First-principles data

At the SevenNet-l3i5 (machine-learned potential) level, InGa2AlO6 in Cm shows a cell volume per atom of 11.6 Å3/atom.
According to LDA, orthorhombic Ga2AlPAs2 in Imm2 has an electron band mass of 0.06 mₑ.
According to HSE06, a 2D sheet of HgGeSe2 (remark: doubtful: the step to a band edge, which was taken from another method's bands, may not hold here) has an IP of 5.87 eV.
At the PBEsol level, rhombohedral InGa3P4 in R3m (biaxially strained by -1.5% in the (0001) plane) shows an a-axis length of 3.860 angstrom, a lattice parameter c of 38.84 angstrom, a volumetric mass density of 4.452 g/cm^3, a ⟨d_NN⟩ of 2.363 angstrom, a shortest Ga nearest-neighbour distance of 2.338 angstrom and a longest Ga–neighbour distance in the first coordination sphere of 2.361 angstrom.
According to PBEsol, trigonal Ni3Ag2Cu3Al4 in P3m1 has a formation enthalpy of -0.25 eV/atom.
According to GW (G₀W₀@PBE), A-type scandium oxide has a calculated bandgap energy of 5.43 eV. Experimentally, Sc2O3 (cubic, Ia-3) has a band gap of 6.0 eV.
According to PBEsol, cubic K2TlBiCl6 in Fm-3m has a m_h* (harmonic average over directions) of 0.170 mₑ.
At the CHGNet 0.3.0 (machine-learned potential) level, monoclinic GeSi3O8 in C2/m (biaxially strained by -0.5% in the (100) plane) shows a cell volume per atom of 8.4 Å3/atom.